ordered In0.5Ga0.5AlO3 in R3, rhombohedral, tin dopant on a gallium site, 1 in 4
functional: DFT-PBE
remark: doubtful
substitutional energy: 2.9 eV

stannite copper zinc tin sulphide, gallium dopant on a tin site, 1 in 4
functional: MACE-MPA-0+D3(BJ) (machine-learned potential)
substitutional energy: -0.7 eV

ordered Ge2.5Si0.5N4 in Pm, monoclinic, bismuth dopant on a germanium site (site 1 of 5), 1 in 10
functional: MACE-MPA-0+D3(BJ) (machine-learned potential)
substitutional energy: 3.8 eV

TaMo3S8 in P-6m2, Cl substituting for S (site 1 of 4), 1 in 24
functional: r²SCAN+D3(BJ)
substitutional energy: -0.6 eV

CoPtSi2 in Pmc21, Mn substituting for Co, 1 in 8
functional: DFT-PBE
substitutional energy: 0.6 eV

sodium acid fluoride (NaHF2) in R-3m, rhombohedral, platinum dopant on a sodium site, 1 in 8
functional: DFT-PBE
substitutional energy: 7.2 eV

Zr4HfC2N3 in Cm, monoclinic, phosphorus dopant on a carbon site (next to 2 Hf and 4 Zr), 1 in 6
functional: PW91
remark: doubtful: it includes the strain energy of another functional's geometry
substitutional energy: 1.2 eV

delafossite CoPdO2, copper dopant on a cobalt site, 1 in 7
functional: DFT (LDA)
remark: doubtful: it includes the strain energy of another functional's geometry
substitutional energy: 2.0 eV

damiaoite (In2Pt), gold dopant on a platinum site, 1 in 8
functional: DFT-PBE
remark: doubtful: it includes the strain energy of another functional's geometry
substitutional energy: 0.6 eV

ordered Ge0.1875Si0.8125 in P1, triclinic, gallium dopant on a silicon site (site 4 of 13), 1 in 26
functional: DFT-PBEsol
substitutional energy: 0.5 eV

ordered Hf0.75Zr0.25C in R-3m, rhombohedral, tantalum dopant on a hafnium site (site 2 of 2), 1 in 12
functional: MACE-MPA-0 (machine-learned potential)
substitutional energy: 0.5 eV

γ-GaSe in R3m, Ge substituting for Ga (site 2 of 2), 1 in 14
functional: r²SCAN+D3(BJ)
remark: doubtful: it includes the strain energy of another functional's geometry
substitutional energy: 2.0 eV

ordered Si2.5Ge1.5C in Cm, monoclinic, phosphorus dopant on a carbon site (site 1 of 2), 1 in 6
functional: optB88-vdW
remark: doubtful: it includes the strain energy of another functional's geometry
substitutional energy: -1.8 eV

Al4In3P3As4 in R3m, rhombohedral, germanium dopant on a phosphorus site (site 3 of 3), 1 in 12
functional: SevenNet-l3i5+D3(BJ) (machine-learned potential)
substitutional energy: 1.1 eV

MgCaF4 in Cmmm, orthorhombic, silver dopant on a magnesium site, 1 in 4
functional: revPBE+D3(BJ)
remark: doubtful: it includes the strain energy of another functional's geometry
substitutional energy: 7.5 eV

BaCrO2 in P4/mmm, In substituting for Cr, 1 in 8
functional: DFT-PBE
remark: doubtful
substitutional energy: 1.2 eV

CaPd5Se in P4/mmm, tetragonal, aluminum dopant on a calcium site, 1 in 4
functional: DFT-r2SCAN
substitutional energy: -0.2 eV

dicopper antimonide (Cu2Sb) in P4/nmm, tetragonal, bismuth dopant on an antimony site, 1 in 8
functional: MACE-MPA-0 (machine-learned potential)
substitutional energy: 0.4 eV

potarite (HgPd) in P4/mmm, tetragonal, gallium dopant on a mercury site, 1 in 16
functional: DFT-r2SCAN
remark: doubtful
substitutional energy: -0.5 eV

ordered Si0.5Ge0.5 in P3m1, trigonal, antimony dopant on a germanium site (site 1 of 3), 1 in 12
functional: SevenNet-l3i5 (machine-learned potential)
substitutional energy: 0.7 eV

Hf2SSe3 in P-3m1, Bi substituting for S, 1 in 6
functional: PBE+D3(BJ)
remark: doubtful
substitutional energy: 3.3 eV

GaCuSTe in I2_12_12_1, orthorhombic, arsenic dopant on a sulfur site, 1 in 8
functional: PBE+D3(BJ)
remark: doubtful: it includes the strain energy of another functional's geometry
substitutional energy: 1.3 eV

NiTiSi2 in P4/mmm, tetragonal, niobium dopant on a titanium site, 1 in 8
functional: PET-OMat-S (machine-learned potential)
substitutional energy: 0.6 eV

Co2Li in P6_3/mmc, hexagonal, palladium dopant on a cobalt site (site 1 of 2), 1 in 24
functional: MACE-MPA-0 (machine-learned potential)
substitutional energy: -0.2 eV

TaScBa2O6 in Amm2, orthorhombic, chlorine dopant on an oxygen site (next to 2 Ta), 1 in 18
functional: SevenNet-0 (machine-learned potential)
substitutional energy: 2.6 eV

monoclinic ZrO2 in P21/c, Y substituting for Zr, 1 in 8
functional: SevenNet-0 (machine-learned potential)
substitutional energy: 1.8 eV

Al5CuNbTi in P4/mmm, tetragonal, tantalum dopant on a niobium site, 1 in 4
functional: optB88-vdW
remark: doubtful: it includes the strain energy of another functional's geometry
substitutional energy: 0.3 eV

alpha-tin(II) oxide, copper dopant on a tin site, 1 in 16
functional: SevenNet-l3i5 (machine-learned potential)
remark: doubtful: it includes the strain energy of another functional's geometry
substitutional energy: 2.0 eV

ordered LiZnAs0.75P0.25 in P-43m, cubic, silicon dopant on a phosphorus site, 1 in 4
functional: DFT-PBEsol
remark: doubtful: it includes the strain energy of another functional's geometry
substitutional energy: 1.5 eV

cesium hexachlororhenate(IV) (Cs2ReCl6) in Fm-3m, cubic, tungsten dopant on a rhenium site, 1 in 4
functional: DFT-r2SCAN
substitutional energy: -0.4 eV

tetragonal perovskite potassium metaniobate, chlorine dopant on an oxygen site (6-fold site), 1 in 24
functional: SevenNet-0 (machine-learned potential)
substitutional energy: 2.0 eV

Li2O in R-3m, Cd substituting for Li, under +1.6% of biaxial strain in the (111) plane, 1 in 16
functional: SevenNet-l3i5 (machine-learned potential)
substitutional energy: 3.5 eV